First-principles data

Formula & Space group & Method & Interband ε2 (0.5 eV) & Interband ε2 (0.75 eV) & Interband ε2 (1 eV) & Interband ε2 (1.25 eV) & Interband ε2 (1.5 eV) & Interband ε2 (2 eV) \\
\hline
Y3Ni4 & No. 63 & r2SCAN & 71 & 53 & 41 & 38 & 28 & 20 \\